chalcopyrite cadmium tin phosphide (space group I4̄2d), Bi(P) defect, site fraction 1/16 by PET-MAD-S 1.6 (machine-learned potential) → substitution energy E_sub 0.9 eV
monoclinic W-Mo-Pt compound W₂Mo₇Pt₃ (space group Pm), Ti(Mo) defect (site 3 of 4), site fraction 1/14 by PET-MAD-S 1.6 (machine-learned potential) → substitution energy E_sub -1.2 eV
NbSi2 (space group P3112), Zr substituting for Nb, 1 in 9 by r2SCAN+SOC (remark: doubtful: it includes the strain energy of another functional's geometry) → substitution energy E_sub 0.1 eV
TiTaAl2 (space group P4/mmm), Ga substituting for Al, 1 in 16 by HSE06 → substitution energy E_sub 0.0 eV
chalcopyrite silver thiogallate (space group I4̄2d), Mo(Ga) defect, site fraction 1/10 by MACE-MPA-0 (machine-learned potential) → substitution energy E_sub 1.7 eV
tetragonal Al₄InP₂As₃ (space group I4̄m2), Zn(In) defect, site fraction 1/5 by HSE06 → substitution energy E_sub 0.8 eV
rhombohedral indium chromium oxide (InCrO₂) (space group R3̄m), Mg(In) defect, site fraction 1/7 by PBEsol → substitution energy E_sub -1.2 eV
hexagonal molybdenum phosphide (Mo₂P₃) (space group P6̄m2), As(P) defect (6-fold site), site fraction 1/21 by r2SCAN+D3(BJ) → substitution energy E_sub 1.0 eV
cubic magnesium scandium sulfide (MgSc₃S) (space group Pm3̄m), Fe(Mg) defect, site fraction 1/8 by PBEsol → substitution energy E_sub 1.6 eV
trigonal Mg-Y-Al compound MgYAl (space group P31m), Ge(Al) defect (next to 3 Mg and 6 Y), site fraction 1/9 by PBEsol → substitution energy E_sub -1.1 eV
orthorhombic Cr₃GeC (space group Cmcm), In(Ge) defect, site fraction 1/6 by r2SCAN (remark: doubtful) → substitution energy E_sub 0.5 eV
tetragonal rubidium strontium calcium arsenide (Rb₂SrCaAs₂) (space group P4̄m2), Sb(As) defect, site fraction 1/8 by HSE06 (remark: doubtful: it includes the strain energy of another functional's geometry) → substitution energy E_sub 0.1 eV